Simulation summary

Ru(0001)-(1×1)-H with H in fcc sites, reaction Hf(NMe2)4 → HfC8H24N4(H)* (in which its N bonds to the surface's H, with what it took from the surface in brackets; Hf(NMe2)4 = tetrakis(dimethylamido)hafnium), surface cell area 1.01 nm², p = 10 Pa by transition-state theory on optB88-vdW//r²SCAN+rVV10 (remark: r2SCAN+rVV10 missed its lab check on sticking probabilities; another reaction may be faster; the product can fall back, so it assumes a further step that takes 1 s) => log10 of the site-normalized net reaction rate in s⁻¹ at 150 °C, with competing channels neglected -1.0, log10 of the site-normalized net reaction rate in s⁻¹ at 250 °C, with competing channels neglected -4.0, log10 of the site-normalized net reaction rate in s⁻¹ at 350 °C, with competing channels neglected -6.1, log10 of the site-normalized net reaction rate in s⁻¹ at 450 °C, with competing channels neglected -7.5
clean (110) facet of W, reaction Hf(NMe2)4 → Hf(NMe2)3* + NMe2* (Hf(NMe2)4 = tetrakis(dimethylamido)hafnium) at a full inhibitor layer of (dimethylamino)dimethyl(octyl)silane (bound by SiMe2(nOct)(NMe2) → SiC11H26N* + CH3*; 1.3 per nm²), surface cell area 1.48 nm², p = 10 Pa by transition-state theory on optB88-vdW//r²SCAN+rVV10 (remark: not checked against measurements; a product has no bond to the surface, and might desorb; an unconfirmed saddle; includes a rearrangement of the surface; its electronic state is in doubt; the inhibitors move aside, over an unknown barrier; the product can fall back, so it assumes a further step that takes 1 s; with estimated vibrations) => log10 of the site-normalized net reaction rate in s⁻¹ at 150 °C, with competing channels neglected -19.3, log10 of the site-normalized net reaction rate in s⁻¹ at 250 °C, with competing channels neglected -17.0, log10 of the site-normalized net reaction rate in s⁻¹ at 350 °C, with competing channels neglected -15.5